rVV10 run on InYGa [P-62m] finished: density of states within about 0.4 eV of the Fermi level = 0.569 states/eV per atom
PBEsol run on Ti₄HfGe₃ [I4/mcm] finished: energy of formation = -0.66 eV per atom